Simulation summary

Hf2PbC MAX phase
functional: r2SCAN
B_0: 134 GPa

Mg2CdZnS4 (Pmn2_1)
functional: r²SCAN+rVV10
rigidity modulus: 22 GPa
Young's modulus of elasticity: 58 GPa

K4Mg3H10 (I4/mmm)
functional: r²SCAN+rVV10
heat of formation: -0.38 eV atom⁻¹

V4GaSnC2 (P-6m2)
functional: PBEsol, harmonic
lowest Γ-point optical phonon frequency (PBEsol, negative if imaginary): 85 cm^-1
ω_max(Γ) (PBEsol, no NAC): 699 cm^-1
PBEsol frequency of the softest cell-doubling mode (negative values denote imaginary modes): 52 cm^-1
largest imaginary phonon frequency from PBEsol (shown as negative, 0 if none): 0 cm^-1
highest phonon frequency calculated with PBEsol: 699 cm^-1
centroid of the PBEsol phonon density of states: 329 cm^-1